{"formula": "trigonal NiAl₂", "sg": "P-3m1", "case": "Cd on the Al site (Cd(Al)), Cd doping level: 12.5%", "xc": "DFT (r2SCAN)", "average DOS within approximately ±0.4 eV of the Fermi level [states/eV per atom]": 0.420}
{"formula": "CsCl-type CsH", "sg": "Pm-3m", "case": "(110) surface, 13.6 Å film", "xc": "HSEsol", "calculated band-gap energy [eV]": 2.72, "experiment": "CsH (Fm-3m): band gap 4.4 eV (at zero pressure)"}